DFT results

## the reaction SiH3N(CH3)2* → N(CH3)2* + SiH3* on Si-terminated CoSi2(111) precovered with 3.4 (EtCp) per nm², 1.49 nm² cell
rev-vdW-DF2 results
remark: the layer has a lower arrangement that the search missed
nitrogen-silicon distance in the activated complex (bond being broken): 1.98 Å
TS imaginary mode frequency with a frozen slab (absolute value): 191 cm⁻¹
net Bader charge of the adsorbate at the transition state: -0.31 e
ZPE correction to Ea,fwd: 0.04 eV

## SiH3N(CH3)2* → N(CH3)2* + SiH3* step on Si-terminated tetragonal-phase WSi2(112) at a CO pre-coverage of 9.6 nm⁻², 1.24 nm² cell
rev-vdW-DF2 results
remark: the layer has a lower arrangement that the search missed; the surface itself rearranges; counts from the reactant's rearranged layer; the top may be too high, as its layer is in a higher form than the reactant's; the search may have missed a lower arrangement of the layer; may include a further rebuilding of the surface; the layer is metastable
nitrogen-silicon distance in the activated complex (bond being broken): 2.17 Å
TS imaginary mode frequency with a frozen slab (absolute value): 158 cm⁻¹
net Bader charge of the adsorbate at the transition state: -0.22 e
ZPE correction to Ea,fwd: 0.02 eV

## the reaction SiH3N(CH3)2* → N(CH3)2* + SiH3* on Si-terminated NiSi2(111) precovered with 15.6 Ni per nm², 1.15 nm² cell
rev-vdW-DF2 results
nitrogen-silicon distance in the activated complex (bond being broken): 2.85 Å
TS imaginary mode frequency with a frozen slab (absolute value): 224 cm⁻¹
net Bader charge of the adsorbate at the transition state: -0.09 e
ZPE correction to Ea,fwd: -0.07 eV